zircon-type LuVO₄ (#141) (gap: G0W0) was studied in the Bethe-Salpeter equation (on r2SCAN's bands), where its BSE binding energy of the lowest singlet exciton equals 1.214 eV and its exciton singlet–triplet splitting equals 356.8 meV.
Mg5Zn3Ta4O18 (P3) (gap: G0W0) was studied in the Bethe-Salpeter equation (on r2SCAN's bands), where its BSE binding energy of the lowest singlet exciton equals 0.701 eV, its E(first bright exciton) − E(S1) equals 0.000 meV, its splitting between the lowest singlet and the first non-dark singlet equals 0.000 meV, its total oscillator strength of the lowest bright exciton equals 0.16 per nm³, its oscillator strength of the first bright exciton along its strongest polarization direction equals 0.2 per nm³ and its exciton singlet–triplet splitting equals 154.1 meV.
Within the Bethe-Salpeter equation (on r2SCAN's bands), CsLiBeCl₄ (#82) (gap: G0W0) is found to have a BSE binding energy of the lowest singlet exciton of 1.182 eV, an E(first bright exciton) − E(S1) of 0.000 meV, a splitting between the lowest singlet and the first non-dark singlet of 0.000 meV, a total oscillator strength of the lowest bright exciton of 0.46 per nm³, an oscillator strength of the first bright exciton along its strongest polarization direction of 0.7 per nm³ and an exciton singlet–triplet splitting of 180.6 meV.
CsMgH₃ (#166) was studied in the Bethe-Salpeter equation (on r2SCAN's bands), where its BSE binding energy of the lowest singlet exciton equals 0.554 eV, its E(first bright exciton) − E(S1) equals 67 meV, its total oscillator strength of the lowest bright exciton equals 1.45 per nm³, its oscillator strength of the first bright exciton along its strongest polarization direction equals 2.2 per nm³ and its exciton singlet–triplet splitting equals 241.2 meV.
Within the Bethe-Salpeter equation (on r2SCAN's bands), VSbO₄ (#15) (gap: G0W0) is found to have a BSE binding energy of the lowest singlet exciton of 0.526 eV, an E(first bright exciton) − E(S1) of 0.000 meV, a splitting between the lowest singlet and the first non-dark singlet of 0.000 meV, a total oscillator strength of the lowest bright exciton of 1.91 per nm³, an oscillator strength of the first bright exciton along its strongest polarization direction of 5.7 per nm³ and an exciton singlet–triplet splitting of 239.7 meV.
Within the Bethe-Salpeter equation (on r2SCAN's bands), Na₄SnGe₂S₆ (#5) (gap: G0W0) is found to have a BSE binding energy of the lowest singlet exciton of 0.203 eV and a splitting between the lowest singlet and the first non-dark singlet of 0.000 meV.
Li₃Ge₄Br₁₁ (#2) was studied in the Bethe-Salpeter equation (on r2SCAN's bands), where its BSE binding energy of the lowest singlet exciton equals 0.671 eV, its E(first bright exciton) − E(S1) equals 0.000 meV, its splitting between the lowest singlet and the first non-dark singlet equals 0.000 meV, its total oscillator strength of the lowest bright exciton equals 2.80 per nm³, its oscillator strength of the first bright exciton along its strongest polarization direction equals 8.4 per nm³ and its exciton singlet–triplet splitting equals 456.9 meV.
Within the Bethe-Salpeter equation (on r2SCAN's bands), PI₃ (#185) (gap: HSE06) is found to have a BSE binding energy of the lowest singlet exciton of 0.526 eV, an E(first bright exciton) − E(S1) of 373 meV, a total oscillator strength of the lowest bright exciton of 1.31 per nm³, an oscillator strength of the first bright exciton along its strongest polarization direction of 3.9 per nm³ and an exciton singlet–triplet splitting of 311.9 meV.
Within the Bethe-Salpeter equation (on r2SCAN's bands), antifluorite K₂O is found to have a BSE binding energy of the lowest singlet exciton of 0.774 eV, an E(first bright exciton) − E(S1) of 0.000 meV, a total oscillator strength of the lowest bright exciton of 3.17 per nm³ and an oscillator strength of the first bright exciton along its strongest polarization direction of 3.2 per nm³.
NH₄Br (#215) was studied in the Bethe-Salpeter equation (on r2SCAN's bands), where its BSE binding energy of the lowest singlet exciton equals 0.545 eV, its E(first bright exciton) − E(S1) equals 0.000 meV and its total oscillator strength of the lowest bright exciton equals 6.69 per nm³.
TiP₂S₇ (#5) was studied in the Bethe-Salpeter equation (on r2SCAN's bands), where its BSE binding energy of the lowest singlet exciton equals 0.454 eV, its E(first bright exciton) − E(S1) equals 0.000 meV, its total oscillator strength of the lowest bright exciton equals 0.16 per nm³, its oscillator strength of the first bright exciton along its strongest polarization direction equals 0.5 per nm³ and its exciton singlet–triplet splitting equals 71.6 meV.
Within the Bethe-Salpeter equation (on r2SCAN's bands), MgTaNbO₆ (#14) is found to have a BSE binding energy of the lowest singlet exciton of 1.098 eV, an E(first bright exciton) − E(S1) of 141 meV, a splitting between the lowest singlet and the first non-dark singlet of 141 meV, a total oscillator strength of the lowest bright exciton of 0.42 per nm³, an oscillator strength of the first bright exciton along its strongest polarization direction of 1.3 per nm³ and an exciton singlet–triplet splitting of 291.1 meV.
Ra2LuBiO6 (Fm-3m) was studied in the Bethe-Salpeter equation (on r2SCAN's bands), where its BSE binding energy of the lowest singlet exciton equals 0.302 eV and its E(first bright exciton) − E(S1) equals 159 meV.
Li₂B₄O₇ (#110) (gap: G0W0) was studied in the Bethe-Salpeter equation (on r2SCAN's bands), where its BSE binding energy of the lowest singlet exciton equals 1.281 eV, its E(first bright exciton) − E(S1) equals 78 meV, its splitting between the lowest singlet and the first non-dark singlet equals 0.000 meV, its total oscillator strength of the lowest bright exciton equals 0.74 per nm³, its oscillator strength of the first bright exciton along its strongest polarization direction equals 1.1 per nm³ and its exciton singlet–triplet splitting equals 321.5 meV.
K₂PdBr₄ (#123) was studied in the Bethe-Salpeter equation (on r2SCAN's bands), where its BSE binding energy of the lowest singlet exciton equals 1.744 eV, its E(first bright exciton) − E(S1) equals 1547 meV, its total oscillator strength of the lowest bright exciton equals 0.23 per nm³ and its exciton singlet–triplet splitting equals 575.2 meV.
AgAuCl₄ (#15) was studied in the Bethe-Salpeter equation (on r2SCAN's bands), where its BSE binding energy of the lowest singlet exciton equals 0.366 eV, its E(first bright exciton) − E(S1) equals 89 meV and its exciton singlet–triplet splitting equals 193.6 meV.
Within the Bethe-Salpeter equation (on r2SCAN's bands), Ba₂O(CN₂) (#166) is found to have a BSE binding energy of the lowest singlet exciton of 0.537 eV and an exciton singlet–triplet splitting of 44.0 meV.
Hg₂Zn₂(SO₄)₃ (#15) was studied in the Bethe-Salpeter equation (on r2SCAN's bands), where its BSE binding energy of the lowest singlet exciton equals 1.077 eV, its E(first bright exciton) − E(S1) equals 0.000 meV, its splitting between the lowest singlet and the first non-dark singlet equals 0.000 meV, its total oscillator strength of the lowest bright exciton equals 1.39 per nm³, its oscillator strength of the first bright exciton along its strongest polarization direction equals 4.2 per nm³ and its exciton singlet–triplet splitting equals 898.0 meV.
Within the Bethe-Salpeter equation (on r2SCAN's bands), RbKCeTeO6 (R3) is found to have a BSE binding energy of the lowest singlet exciton of 1.739 eV, an E(first bright exciton) − E(S1) of 307 meV, a total oscillator strength of the lowest bright exciton of 0.20 per nm³ and an exciton singlet–triplet splitting of 263.7 meV.
Within the Bethe-Salpeter equation (on r2SCAN's bands), K2Ga2As2O7 (P-3m1) (gap: G0W0) is found to have a BSE binding energy of the lowest singlet exciton of 1.453 eV, an E(first bright exciton) − E(S1) of 0.000 meV, a splitting between the lowest singlet and the first non-dark singlet of 0.000 meV, a total oscillator strength of the lowest bright exciton of 4.40 per nm³, an oscillator strength of the first bright exciton along its strongest polarization direction of 6.6 per nm³ and an exciton singlet–triplet splitting of 916.6 meV.
K₂TiOS₂ (#15) was studied in the Bethe-Salpeter equation (on r2SCAN's bands), where its BSE binding energy of the lowest singlet exciton equals 0.830 eV, its E(first bright exciton) − E(S1) equals 0.000 meV, its splitting between the lowest singlet and the first non-dark singlet equals 0.000 meV, its total oscillator strength of the lowest bright exciton equals 1.14 per nm³, its oscillator strength of the first bright exciton along its strongest polarization direction equals 3.4 per nm³ and its exciton singlet–triplet splitting equals 107.3 meV.
Cd₂B₂O₅ (#2) (gap: G0W0) was studied in the Bethe-Salpeter equation (on r2SCAN's bands), where its BSE binding energy of the lowest singlet exciton equals 0.539 eV and its splitting between the lowest singlet and the first non-dark singlet equals 132 meV.
Within the Bethe-Salpeter equation (on r2SCAN's bands), Hg₂AlF₅·2H₂O (#108) is found to have a BSE binding energy of the lowest singlet exciton of 0.851 eV, an E(first bright exciton) − E(S1) of 0.000 meV, a splitting between the lowest singlet and the first non-dark singlet of 0.000 meV, a total oscillator strength of the lowest bright exciton of 1.04 per nm³, an oscillator strength of the first bright exciton along its strongest polarization direction of 1.6 per nm³ and an exciton singlet–triplet splitting of 879.8 meV.
Within the Bethe-Salpeter equation (on r2SCAN's bands), KIrCdH₆ (#160) is found to have a BSE binding energy of the lowest singlet exciton of 1.185 eV, an E(first bright exciton) − E(S1) of 290 meV, a total oscillator strength of the lowest bright exciton of 1.65 per nm³ and an exciton singlet–triplet splitting of 122.7 meV.
GaSnO(BO3) (Pmc21) (gap: G0W0) was studied in the Bethe-Salpeter equation (on r2SCAN's bands), where its BSE binding energy of the lowest singlet exciton equals 0.653 eV, its E(first bright exciton) − E(S1) equals 215 meV, its splitting between the lowest singlet and the first non-dark singlet equals 199 meV, its total oscillator strength of the lowest bright exciton equals 3.63 per nm³, its oscillator strength of the first bright exciton along its strongest polarization direction equals 10.9 per nm³ and its exciton singlet–triplet splitting equals 549.1 meV.
CsBeInF₄ (#62) was studied in the Bethe-Salpeter equation (on r2SCAN's bands), where its BSE binding energy of the lowest singlet exciton equals 1.249 eV, its E(first bright exciton) − E(S1) equals 45 meV, its splitting between the lowest singlet and the first non-dark singlet equals 45 meV, its total oscillator strength of the lowest bright exciton equals 4.16 per nm³, its oscillator strength of the first bright exciton along its strongest polarization direction equals 12.5 per nm³ and its exciton singlet–triplet splitting equals 1358.7 meV.
Na₂Al₄O₇ (#162) (gap: G0W0) was studied in the Bethe-Salpeter equation (on r2SCAN's bands), where its BSE binding energy of the lowest singlet exciton equals 0.664 eV, its E(first bright exciton) − E(S1) equals 0.000 meV, its splitting between the lowest singlet and the first non-dark singlet equals 0.000 meV, its total oscillator strength of the lowest bright exciton equals 0.44 per nm³ and its oscillator strength of the first bright exciton along its strongest polarization direction equals 0.7 per nm³.
Within the Bethe-Salpeter equation (on r2SCAN's bands), GaAl(BO3)2 (R-3) (gap: G0W0) is found to have a BSE binding energy of the lowest singlet exciton of 0.749 eV, an E(first bright exciton) − E(S1) of 0.000 meV, a splitting between the lowest singlet and the first non-dark singlet of 0.000 meV, a total oscillator strength of the lowest bright exciton of 1.61 per nm³, an oscillator strength of the first bright exciton along its strongest polarization direction of 2.4 per nm³ and an exciton singlet–triplet splitting of 177.7 meV.
Mg₂Zn₂Ta₂O₉ (#158) (gap: G0W0) was studied in the Bethe-Salpeter equation (on r2SCAN's bands), where its BSE binding energy of the lowest singlet exciton equals 0.587 eV, its E(first bright exciton) − E(S1) equals 0.000 meV, its splitting between the lowest singlet and the first non-dark singlet equals 0.000 meV, its total oscillator strength of the lowest bright exciton equals 0.15 per nm³, its oscillator strength of the first bright exciton along its strongest polarization direction equals 0.2 per nm³ and its exciton singlet–triplet splitting equals 157.9 meV.
When AlN (wurtzite, P63mc) is measured, the exciton binding energy is 55 meV. layered hexagonal AlN (P63/mmc) was studied in the Bethe-Salpeter equation (on r2SCAN's bands), where its BSE binding energy of the lowest singlet exciton equals 0.190 eV, its E(first bright exciton) − E(S1) equals 0.000 meV and its splitting between the lowest singlet and the first non-dark singlet equals 0.000 meV.
CuNb₃O₈ (#14) was studied in the Bethe-Salpeter equation (on r2SCAN's bands), where its BSE binding energy of the lowest singlet exciton equals 0.269 eV, its splitting between the lowest singlet and the first non-dark singlet equals 16 meV and its exciton singlet–triplet splitting equals 25.2 meV.
Within the Bethe-Salpeter equation (on r2SCAN's bands), CsLiBaH4 (I4mm) is found to have a BSE binding energy of the lowest singlet exciton of 0.657 eV, an E(first bright exciton) − E(S1) of 23 meV, a total oscillator strength of the lowest bright exciton of 1.87 per nm³ and an oscillator strength of the first bright exciton along its strongest polarization direction of 2.8 per nm³.